[r²SCAN+D3(BJ)] SnSc2CaO6 (space group R3), using the CaY2SnO6 cell parameters: ε(0) = 21